Simulation summary

trigonal W₂C (P3̄1m), vacancy-mediated silicon diffusion, replacing tungsten, with a tungsten-site vacancy as its partner by RPBE on r2SCAN geometries (remark: the same calculation in r2SCAN missed its lab check) -> activation energy of diffusion at a fixed vacancy concentration 1.72 eV
amorphous InGaZnO4 of low density (4.75 g/cm³), O atom (bonded to 1 In and 2 Zn; 2.81 Å from the defect) at an O vacancy (charge +2; the missing O was bonded to 3 In; nearest metals In at 2.4 Å, In at 2.6 Å, In at 2.9 Å, Zn at 3.1 Å and In at 4.0 Å) by HSE06 on r2SCAN geometries (remark: such values missed their lab check; a learned potential made the glass) -> quadrupole coupling C_Q of ¹⁷O 6.75 MHz
the reaction TiI* + H* → Ti* + HI* on Al-terminated γ-TiAl(110) by r2SCAN+rVV10//rev-vdW-DF2 (remark: the same calculation in rev-vdW-DF2 missed its lab check; the energy of spin polarization is rev-vdW-DF2's; no saddle was found on the path; the slab's lower magnetic state isn't used; the top lies below the separated reactants or products) -> energy of the proposed path's top above the separately adsorbed reactants 2.75 eV
Li-site Ag at the (112̄0) 180° domain boundary in R3c LiNbO₃, Y wall, q = 0, defect at rhombohedral fractional coordinates (0.25, 0.25, 0.25) of the non-polar parent, wall area per defect 82 Å² by r2SCAN+rVV10 (remark: not checked against measurements) -> binding energy to the wall (positive if they attract) 0.116 eV, size of its energy difference between the two domains 0.000 eV
gaseous MoI4 by ωB97M-V//PBE0-D3(BJ) -> energy of the broken-symmetry singlet relative to the triplet 30.4 kJ/mol
dried a-SiO₂ with strained, exposed Si sites and 1.4 free OH/nm², MoO2Cl2 adsorbed on a full inhibitor layer of (dimethylamino)trimethylsilane (bound by SiMe3(NMe2) → SiC3H9* + C2H6N*; 0.7 per nm²), in-plane cell area 1.45 nm² by HSE06-D3(BJ)//r2SCAN+rVV10 (remark: not checked against measurements; one patch of a glass that a learned potential made; the slab has a lower form) -> molecular adsorption energy (negative if bound) -1.02 eV
adsorbed SiF₃CH₃ on Si-terminated tetragonal WSi₂(112) by rev-vdW-DF2 -> zero-point energy change on adsorption 0.01 eV, net Bader charge on the adsorbate -0.06 e, work function change on adsorption (one adsorbate per 1.24 nm²) 0.12 eV, highest harmonic wavenumber of the adsorbate 3035 cm-1
W (Im-3m), free-standing 1.19 nm thick (111) film, 13 atomic layers, 300 K, current along [10-1] by PBEsol on rescaled r2SCAN geometries (remark: not checked against measurements) -> ballistic conductance per width 7.18 G₀/nm, ballistic conductance per cross-sectional area 0.470 ×10¹⁵ S/m², ratio to the bulk's ballistic conductance per area 0.518, ratio to the bulk's conductivity (at the same constant relaxation time) 0.230
the reaction Ru(CH3C(CH)CHC(CH2)CH3)* → Ru* + CH3C(CH)CHC(CH2)CH3* on Ru(0001) by harmonic transition-state theory on rev-vdW-DF2 (remark: this method missed its lab check on barriers) -> log10 of the forward rate constant in s⁻¹ (200 °C) 7.2, log10 of the forward rate constant in s⁻¹ (300 °C) 8.1, log10 of the forward rate constant in s⁻¹ (400 °C) 8.7, log10 of the backward rate constant in s⁻¹ (300 °C, per site at unit coverages) 4.7
Ca/Nb co-doped tetragonal ZrO₂ (P42/nmc) with 3.12% Ca and 6.25% Nb on the cation sites, zero pressure, one Zr₂₉Nb₂CaO₆₄ SQS by r2SCAN+rVV10 -> effective coordination number of O 3.3, mean bond length of O 2.143 Å
c-Si, Cu_{Si} defect, charge 0, spin 1/2, about Cs symmetry, nucleus: Cu with 4 Si at 2.28 to 2.37 Å, part of the defect, 2.37 Å from the atom with the most spin by HSE (remark: not the lowest state that a search found; not HSE06's ground state; may be spin-contaminated; sensitive to the k-mesh) -> net spin on the atom (in its Voronoi cell) 0.173 electrons, net s spin on the atom (in its PAW sphere) -0.002 electrons, net p spin on the atom (in its PAW sphere) 0.035 electrons, net d spin on the atom (in its PAW sphere) 0.042 electrons
clean Co(0001) vs. amorphous SiO₂ with 4.1 OH/nm², initial uptake of pentakis(dimethylamido)tantalum with no inhibitor, partial pressure of the precursor: 10 Pa by transition-state theory on optB88-vdW//r2SCAN+rVV10 (no better than guessing on published processes) (remark: r2SCAN+rVV10 missed its lab check on sticking probabilities; first steps on ideal surfaces, not a film's selectivity; one patch of a glass that a learned potential made; the slab has a lower form; this approach missed its lab check on selectivity; uptake on Co(0001) may be too high) -> log10 of the uptake rate on Co(0001) over that on SiO2 (150 °C) 0.0, log10 of the uptake rate on Co(0001) over that on SiO2 (250 °C) 0.0, log10 of the uptake rate on Co(0001) over that on SiO2 (350 °C) 0.0
polar o-HfO₂ with 3.12% of the cations replaced by Ba and 1.56% of the O sites left vacant as compensation, (111) film, -2% biaxial strain, Hf₃₁BaO₆₃ SQS cell, homogeneous polarization switching via Pbcm with O crossing the cation planes by HSE06 on r2SCAN+rVV10 geometries -> calculated band gap (at the transition state) 5.20 eV
fluorinated silicate glass (SiOF) containing 7 at.% F (Si₃₆F₈O₆₈ cell), one H2 molecule by PBE0-D3(BJ) on r2SCAN+rVV10 geometries (remark: not checked against measurements; the glass is a bond-switching model) -> barrier to permeation (highest point of the easiest path through the glass, relative to the free gas, median over 5 cells) 0.19 eV, barrier to diffusion (highest point of the easiest path through the glass, relative to the lowest site, median over 5 cells) 0.33 eV
gas-phase dissociative ionization e⁻ + InBr3(SMe2) → InBr3⁺ + Me2S + 2 e⁻ by ωB97M-V//ωB97X-D3(BJ) (remark: not checked against measurements) -> thermochemical threshold energy at 0 K 11.27 eV
the gas-phase reaction [Pb(NEtMe)2]2 → 2 Pb(NEtMe)2 by ωB97M-V//PBE0-D3(BJ) (remark: not checked against measurements) -> dissociation enthalpy at 298 K 143.4 kJ/mol, Gibbs energy of reaction at 298 K and 1 bar 81 kJ/mol, Gibbs energy of reaction at 500 K and 1 bar 38 kJ/mol, Gibbs energy of reaction at 700 K and 1 bar -4 kJ/mol
cleavage of the Zn–O bond in the Zn(OH)(H₂O)₂–OSn(OH)₃ cluster (a model of In, Ga, Zn or Sn oxide, e.g. IGZO or ITO) by aqueous OH⁻, 3 extra explicit H2O, [etchant] = 1 M, hydrolysis pathway by r2SCAN-D4/SMD//B3LYP-D4 (remark: this method missed its lab check; the metal has fewer neighbors than in many solids, so may react far more easily than its film; the metal may hold too few waters; ωB97M-V's barriers on metals are below measured ones; forms with a further bridge, which can be much lower, were left out) -> Gibbs energy barrier at 25 °C (largest rise from the reactants or any minimum reached first) 58.4 kJ/mol, log10 of the Eyring rate per bond in s⁻¹ (25 °C, 1 mol/L of etchant) 2.6
TaN (P-6m2), WC-type structure, under a constant hydrostatic pressure of 8 GPa, in shear on (0001) along [1-100], other stresses relaxed, stress and strain counted from the hydrostatic state by r²SCAN -> volume change (at 1.4% shear strain) 0.0 %, volume change (at 3.5% shear strain) 0.1 %, volume change (at 7% shear strain) 0.4 %, volume change (at 10.5% shear strain) 0.9 %, volume change (at 14% shear strain) 1.5 %, volume change (at 16.4% shear strain) 2.1 %
non-crystalline In-Zn oxide of metal composition In:Zn = 1:1, In atom (bonded to 5 O; 2.13 Å from the defect) at an O vacancy (charge +2; the missing O was bonded to 3 In and 1 Zn; nearest metals In at 2.1 Å, Zn at 2.5 Å, In at 2.6 Å, In at 2.6 Å and In at 3.5 Å) by r²SCAN (remark: such values missed their lab check, which had only other elements; a learned potential made the glass; includes a lasting rearrangement of the glass) -> quadrupole coupling C_Q of ¹¹⁵In 154 MHz, field-gradient asymmetry η 0.28
HfO₂-covered, indium-terminated InAs(001), Hf atom (bonded to 7 O at 2.07 to 2.23 Å; 3.7 Å into the amorphous HfO2 from the interface) in a stack by HSE06 ΔSCF (remark: atoms' shifts narrowly missed their lab check; one small model of the interface; the frozen core made Hf's shifts 21% too large in test molecules) -> core-level Hf 4f binding-energy shift (relative to the mean line inside the amorphous HfO2) 0.45 eV
the reaction SiCl4* → SiCl3* + Cl* on Si-terminated IrSi(011) (axes b < a < c) by rev-vdW-DF2 (remark: this method missed its lab check) -> activation barrier from the adsorbed reactant 0.79 eV, energy of the transition state relative to the gas-phase reactant 0.35 eV
polar o-Hf₀.₅Zr₀.₅O₂ with 3.12% of the cations replaced by Ca and 1.56% of the O sites left vacant as compensation, coherent with the (111) plane of the polar phase at +1% biaxial strain, in its own most stable orientation, one SQS supercell (Zr₁₆Hf₁₅CaO₆₃) by GGA-PBEsol (remark: not checked against measurements) -> shortest edge of the pseudocubic cell 5.063 Å, middle edge of the pseudocubic cell 5.091 Å, longest edge of the pseudocubic cell 5.265 Å
pristine SrO-terminated (001) facet of SrTiO₃ in its tetragonal phase, etch step Br2(g) → Br (on 1 O and 2 Sr) + Br (on 2 Sr) (Br2 breaking its Br-Br bond), 1.21 nm² slab cell by r2SCAN+rVV10 (remark: not checked against measurements) -> reaction energy (from the separated reactants to the product) -1.89 eV
monolayer MoS₂ with 5.7 F per nm² adsorbed, removal of one surface atom as S2F(g), 1.40 nm² slab cell by HSE06//r2SCAN+rVV10 (remark: not checked against measurements; a rebuilt layer, which a real surface needn't reach; an upper bound) -> removal energy (at the easiest site found, with any ligands taken from the surface) -0.48 eV